First-principles data

trigonal Pt3TeS2Se3 (space group P3m1) by r²SCAN+D3(BJ) → lowest optical-branch frequency at the BZ center (negative for an imaginary mode) 23.47 cm^-1